{"formula": "trigonal Zn2ZrN2", "sg": "#164", "xc": "LDA", "energy of formation [eV per atom]": -0.98}
{"formula": "Ti4AuAg", "sg": "P4/mmm", "xc": "GGA-PBEsol", "energy of formation [eV per atom]": -0.23}
{"formula": "cubic CoMgSb", "sg": "#216", "xc": "LDA", "energy of formation [eV per atom]": -0.22}
{"formula": "La2Rh", "sg": "R-3m", "xc": "GGA-PBEsol", "remark": "doubtful: it relaxed to a cell whose proportions differ from the given one's by over 8%", "energy of formation [eV per atom]": -0.49}